DFT results

Task: estimate the DFT (r2SCAN) result for orthorhombic GaCa3Ge3 (Imm2, orthorhombic).
Answer: mean Bader basin volume (Ca) 15.2 Å³, mean Bader basin volume (Ga) 24.4 Å³ and mean Bader basin volume (Ge) 32.3 Å³

Q: What does DFT (r2SCAN) give for monoclinic Ta4LiO8 (Cm, monoclinic)?
A: The mean Bader basin volume (Li) is 3.9 Å³, the mean Bader basin volume (Ta) is 11.7 Å³ and the mean Bader basin volume (O) is 13.1 Å³.

Task: estimate the DFT (r2SCAN) result for orthorhombic Nb2P (Pnma, orthorhombic).
Answer: mean Bader basin volume (Nb) 15.0 Å³ and mean Bader basin volume (P) 17.6 Å³

Q: What does DFT (r2SCAN) give for Hf3Pt2Si3 (Cmcm)?
A: The mean Bader basin volume (Hf) is 14.2 Å³, the mean Bader basin volume (Pt) is 21.8 Å³ and the mean Bader basin volume (Si) is 15.1 Å³.

Q: What does DFT (r2SCAN) give for tetragonal Fe2V3 (P4/mmm, tetragonal)?
A: The mean Bader basin volume (V) is 11.4 Å³ and the mean Bader basin volume (Fe) is 14.7 Å³.

Task: estimate the DFT (r2SCAN) result for PaC (Fm-3m).
Answer: mean Bader basin volume (Pa) 18.7 Å³ and mean Bader basin volume (C) 14.2 Å³

Task: estimate the r2SCAN+rVV10 result for monoclinic RhLa4AsTe2 (P2/m, monoclinic).
Answer: mean Bader basin volume (La) 23.7 Å³, mean Bader basin volume (Rh) 33.7 Å³, mean Bader basin volume (As) 35.2 Å³ and mean Bader basin volume (Te) 42.5 Å³

Task: estimate the r2SCAN+rVV10 result for cubic ordered Hg0.25Cd0.75Te (P-43m, cubic).
Answer: mean Bader basin volume (Hg) 29.9 Å³, mean Bader basin volume (Cd) 24.6 Å³ and mean Bader basin volume (Te) 43.3 Å³

Q: What does DFT (r2SCAN) give for ScCu (Cmcm)?
A: The mean Bader basin volume (Sc) is 12.2 Å³ and the mean Bader basin volume (Cu) is 22.8 Å³.

Task: estimate the DFT (r2SCAN) result for rhombohedral AuRbF6 (R-3, rhombohedral).
Answer: mean Bader basin volume (Rb) 25.0 Å³, mean Bader basin volume (Au) 11.2 Å³ and mean Bader basin volume (F) 15.1 Å³

Q: What does DFT (r2SCAN) give for tetragonal AuPt4Mg5 (P4/mmm, tetragonal)?
A: The mean Bader basin volume (Mg) is 5.2 Å³, the mean Bader basin volume (Pt) is 26.3 Å³ and the mean Bader basin volume (Au) is 27.1 Å³.

Task: estimate the r2SCAN+rVV10 result for monoclinic Zr3PTe3 (P2_1/m, monoclinic).
Answer: mean Bader basin volume (Zr) 14.9 Å³, mean Bader basin volume (P) 24.2 Å³ and mean Bader basin volume (Te) 35.7 Å³

Task: estimate the r2SCAN+rVV10 result for tetragonal InCaKCl4 (I4mm, tetragonal).
Answer: mean Bader basin volume (K) 22.9 Å³, mean Bader basin volume (Ca) 12.4 Å³, mean Bader basin volume (In) 35.3 Å³ and mean Bader basin volume (Cl) 35.3 Å³

Task: estimate the DFT (r2SCAN) result for BaZn2GaAl (I4mm).
Answer: mean Bader basin volume (Ba) 26.3 Å³, mean Bader basin volume (Zn) 21.1 Å³, mean Bader basin volume (Ga) 24.3 Å³ and mean Bader basin volume (Al) 18.7 Å³

Q: What does r2SCAN+rVV10 give for monoclinic AuBa6O2 (C2/c, monoclinic)?
A: The mean Bader basin volume (Ba) is 49.7 Å³, the mean Bader basin volume (Au) is 56.1 Å³ and the mean Bader basin volume (O) is 20.2 Å³.

Q: What does DFT (r2SCAN) give for Ca3ZnGa2 (Cmmm)?
A: The mean Bader basin volume (Ca) is 15.0 Å³, the mean Bader basin volume (Zn) is 31.9 Å³ and the mean Bader basin volume (Ga) is 34.5 Å³.

Q: What does r2SCAN+U give for monoclinic V9Zn3O16 (C2, monoclinic)?
A: The mean Bader basin volume (Zn) is 10.7 Å³, the mean Bader basin volume (V) is 8.1 Å³ and the mean Bader basin volume (O) is 12.1 Å³.

Q: What does DFT (r2SCAN) give for orthorhombic CrInMgS4 (Imma, orthorhombic)?
A: The mean Bader basin volume (Mg) is 6.6 Å³, the mean Bader basin volume (In) is 14.7 Å³, the mean Bader basin volume (Cr) is 10.0 Å³ and the mean Bader basin volume (S) is 28.3 Å³.

Task: estimate the r2SCAN+rVV10 result for TlPbInCl6 (P312).
Answer: mean Bader basin volume (Tl) 33.1 Å³, mean Bader basin volume (Pb) 24.8 Å³, mean Bader basin volume (In) 13.6 Å³ and mean Bader basin volume (Cl) 33.7 Å³

Q: What does DFT (r2SCAN) give for tetragonal TcRb3H8 (I-42m, tetragonal)?
A: The mean Bader basin volume (Rb) is 28.1 Å³, the mean Bader basin volume (Tc) is 15.1 Å³ and the mean Bader basin volume (H) is 9.8 Å³.

Q: What does r2SCAN+rVV10 give for NaTlTcCl6 (P-31c)?
A: The mean Bader basin volume (Na) is 9.2 Å³, the mean Bader basin volume (Tl) is 31.8 Å³, the mean Bader basin volume (Tc) is 12.4 Å³ and the mean Bader basin volume (Cl) is 32.5 Å³.

Q: What does DFT (r2SCAN) give for cubic Pd6HoNaO8 (Pm-3, cubic)?
A: The mean Bader basin volume (Na) is 7.9 Å³, the mean Bader basin volume (Ho) is 12.2 Å³, the mean Bader basin volume (Pd) is 14.5 Å³ and the mean Bader basin volume (O) is 10.3 Å³.

Task: estimate the DFT (r2SCAN) result for tetragonal InAuCu2S4 (I-42m, tetragonal).
Answer: mean Bader basin volume (Cu) 13.3 Å³, mean Bader basin volume (Au) 23.5 Å³, mean Bader basin volume (In) 18.6 Å³ and mean Bader basin volume (S) 23.6 Å³

Task: estimate the DFT (r2SCAN) result for rhombohedral VSc3Na4Se8 (R-3m, rhombohedral).
Answer: mean Bader basin volume (Na) 9.4 Å³, mean Bader basin volume (Sc) 10.7 Å³, mean Bader basin volume (V) 11.2 Å³ and mean Bader basin volume (Se) 34.9 Å³